First-principles data

- bare (111) face of copper, reaction HfI4 → HfI3* + I* at a full inhibitor layer of 3-hexyne (bound by hexyne → C6H9* + ½ H2; 2.7 per nm²), less one molecule per cell,, 1.48 nm² cell: r²SCAN+rVV10 (remark: the inhibitors move aside, over an unknown barrier) net Bader charge of the reacting Cu atom at the TS 0.07 e, net Bader charge of the reacting Hf atom at the TS 1.95 e, net Bader charge of the reacting I atom at the TS -0.40 e
- OH-covered Cu2O(100) (5.6 bridging OH per nm²), a model for native Cu oxide, reaction butanal → butanal* (bound by its C and its O), 1.43 nm² cell: r²SCAN+rVV10 net Bader charge of the reacting Cu atom at the TS 0.55 e, net Bader charge of the reacting C atom at the TS 1.04 e